Calculated properties

InGaZnO4 with an amorphous structure, O atom (neighbours Ga at 1.83 Å (which has 4 O), Zn at 1.90 Å (4 O), In at 2.17 Å (5 O)), melt-quench model no. 4, without defects, 1 eV smearing, energy calibration from the experimental ZnO peak position | r2SCAN with a full core hole (remark: not checked against measurements; a learned potential made the glass) | O K-edge absorption cross section at the 1st of 3 peaks: 0.99 Mb | peak absorption cross section at the oxygen K edge (2nd peak out of 3): 0.88 Mb | O K-edge absorption cross section at the 3rd of 3 peaks: 0.35 Mb
In2O3 with an amorphous structure, O atom (bonded to 4 In at 2.12 to 2.27 Å), defect-free, melt-quenched sample 1 | DFT-r2SCAN (remark: such values missed their lab check; a learned potential made the glass) | ¹⁷O C_Q: 2.46 MHz | quadrupolar asymmetry: 0.56